First-principles data

We ran GGA-PBEsol on WSiC2 in P63mc (at 5 GPa) and found that its unit cell dimension a is 3.058 angstrom, its unit cell dimension c is 11.15 angstrom, its D_calc is 8.679 g/cm³ and its mean nearest-neighbour distance is 1.916 angstrom.
When TiO2 (phase not stated) at ambient pressure is measured, the density is 4.24 g/cm³ (ceramic, true density). We ran GGA-PBE on TiO2 in Fd-3m (at 1.5 GPa) and found that its unit cell dimension a is 8.359 angstrom, its D_calc is 1.816 g/cm³, its mean nearest-neighbour distance is 1.810 angstrom and its average distance from the Ti site to its 4 nearest neighbors is 1.810 angstrom.